1. CoTeBr [No. 11], in the unit cell of CoTeI: r2SCAN+rVV10 bulk modulus B_0 14 GPa
2. ScTi2VO6 [No. 146], R3 atomic arrangement with 88% mixed pairs: PET-OMat-S (machine-learned potential) bulk modulus B_0 176 GPa
3. CrPd5As [No. 123]: PET-OMat-S (machine-learned potential) (remark: not the ground state) bulk modulus B_0 146 GPa
4. NbRh [No. 123]: r2SCAN bulk modulus B_0 238 GPa